{"compound": "Ca3N2", "space_group": "C2/m", "method": "HSE06", "calculated VBM–CBM gap [eV]": 2.42, "lab value": "Ca3N2 (α, anti-bixbyite, Ia-3): band gap = 1.55 eV"}
{"compound": "YHI2", "space_group": "P3m1", "method": "HSE06", "calculated min. direct gap [eV]": 2.76}
{"compound": "DyRhBi", "space_group": "F-43m", "method": "PBEsol", "E_form [eV/atom]": -0.76}
{"compound": "anti-CdI2-type Ti2O", "method": "r2SCAN+rVV10", "density ρ [g/cc]": 5.14, "decomposition energy ΔEd (compound minus competing phases) [meV per atom]": 8, "cohesion energy [eV/atom]": 6.25, "electronic DOS g(EF) [per eV per atom]": 0.31, "lab value": "density = 5 g/cm³ (hexagonal, X-ray density)"}
{"compound": "KAlPo2", "space_group": "I4/mcm", "method": "HSE06", "calculated VBM–CBM gap [eV]": 1.89}
{"compound": "BaN", "space_group": "C2/m", "method": "HSE06", "net magnetization [μB per atom]": 0.17}
{"compound": "NaHfReH6", "space_group": "F-43m", "method": "r²SCAN", "calculated min. direct gap [eV]": 2.85}
{"compound": "CsAlMo2O8", "space_group": "P-3m1", "method": "HSE06, of the electrons alone, at long wavelengths", "birefringence δ": 0.025, "refractive index": 1.629}
{"compound": "ScGaF6", "space_group": "R-3", "method": "r²SCAN", "density ρ [g/cc]": 3.55, "decomposition energy ΔEd (compound minus competing phases) [meV per atom]": -6, "cohesion energy [eV/atom]": 5.10}
{"compound": "CsZnSb2", "space_group": "P21/c", "system": "temperature: 300", "method": "Boltzmann equation in PET-MAD, on a structure that the potential relaxed and DFT didn't", "direction-averaged lattice thermal conductivity at room temperature from the phonon BTE with a machine-learning interatomic potential [W/(m·K)]": 0.43, "κL along the highest-κL direction (BTE, MLIP, 300 K) [W/(m·K)]": 0.65, "smallest eigenvalue of κ_lat (ML potential, phonon BTE, T = 300 K) [W/(m·K)]": 0.24, "anisotropy factor κ_lat(max)/κ_lat(min) at room temperature from the BTE with MLIP force constants": 2.74, "average isotopically pure lattice thermal conductivity at room temperature (BTE, machine-learning potential) [W/(m·K)]": 0.43, "MLIP-BTE average phonon linewidth normalized by frequency at room temperature [%]": 3.4}
{"compound": "LuAl3(BO3)4", "space_group": "R32", "system": "temperature: 300", "method": "Boltzmann equation in r2SCAN", "isotropic average of the lattice thermal conductivity at room temperature at the r2SCAN level [W/(m·K)]": 9.7, "worst-direction phonon thermal conductivity kph at room temperature (Boltzmann transport, r2SCAN) [W/(m·K)]": 9.50, "lattice thermal conductivity anisotropy ratio κ_max/κ_min at room temperature (BTE, r2SCAN)": 1.07, "r2SCAN BTE mode-averaged phonon linewidth normalized by frequency at room temperature [%]": 1.0, "fraction of the phonon thermal conductivity carried by interband tunneling at room temperature (r2SCAN BTE) [%]": 6}
{"compound": "spinel ZnSc2S4", "method": "r2SCAN+rVV10", "frequency of the lowest-lying optic mode at the zone centre [cm-1]": 100, "highest vibrational frequency [cm-1]": 405}
{"compound": "NbC", "space_group": "P63/mmc", "method": "r²SCAN", "optical transmission window width above the lowest-energy plasmon [eV]": 0.00, "bandwidth of hyperbolic dispersion [eV]": 0.00, "chroma C*": 15, "lightness L*": 71, "redness (a*)": 14, "yellowness (b*)": -3}
{"compound": "SrPb(CO3)2", "space_group": "R3m", "method": "r²SCAN", "cell volume per atom [Å3/atom]": 13.0}
{"compound": "Ba3CaP2Cl2", "space_group": "Cm", "method": "r2SCAN+rVV10", "E_form [eV/atom]": -1.96}
{"compound": "KIr2Sb2", "space_group": "I4/mmm", "method": "r2SCAN+rVV10", "E_form [eV/atom]": -0.32}